{"compound": "Cu3Ag3Al2", "space_group": "#189", "method": "PET-OMAD-S (machine-learned potential)", "heat of formation [eV atom⁻¹]": -0.08}
{"compound": "Ag3Al2GaSe6", "space_group": "#157", "method": "PBEsol", "heat of formation [eV atom⁻¹]": -0.45}
{"compound": "CdS", "space_group": "P3221", "method": "r2SCAN+rVV10", "remark": "doubtful", "heat of formation [eV atom⁻¹]": -0.80, "experiment": "CdS (P63mc): formation enthalpy = -34 kcal/mol"}
{"compound": "ZrCuGa", "space_group": "#216", "method": "HSE06", "remark": "doubtful: it includes the strain energy of another functional's geometry", "heat of formation [eV atom⁻¹]": -0.41}
{"compound": "Eu2NiPdZn2Al4", "space_group": "#38", "method": "SevenNet-l3i5 (machine-learned potential)", "heat of formation [eV atom⁻¹]": -0.53}
{"compound": "GeTiO4", "space_group": "#65", "method": "PBEsol", "heat of formation [eV atom⁻¹]": -2.45}
{"compound": "V3C2", "space_group": "R-3c", "method": "r2SCAN+SOC", "heat of formation [eV atom⁻¹]": -0.61}
{"compound": "ZrMoCN", "space_group": "#157", "method": "PBEsol", "heat of formation [eV atom⁻¹]": -0.60}
{"compound": "AlGaTe3", "space_group": "#9", "method": "SevenNet-0 (machine-learned potential)", "heat of formation [eV atom⁻¹]": -0.41}
{"compound": "CsSbS2", "space_group": "#166", "method": "PBEsol", "heat of formation [eV atom⁻¹]": -0.71}
{"compound": "SrCa3S4", "space_group": "#123", "method": "PBEsol", "heat of formation [eV atom⁻¹]": -2.20}
{"compound": "Zr2HfS2Se4", "space_group": "#156", "method": "revTPSS", "remark": "doubtful: it includes the strain energy of another functional's geometry", "heat of formation [eV atom⁻¹]": -1.46}
{"compound": "Ir2NiGa", "space_group": "#123", "method": "OFR2", "heat of formation [eV atom⁻¹]": -0.20}
{"compound": "InGa3P2Sb2", "space_group": "P-4m2", "method": "LAK", "heat of formation [eV atom⁻¹]": -0.35}
{"compound": "MgLa2HfO6", "space_group": "#148", "method": "PBEsol", "heat of formation [eV atom⁻¹]": -3.46}
{"compound": "Y4HfZrP6", "space_group": "#65", "method": "HSE06", "heat of formation [eV atom⁻¹]": -1.70}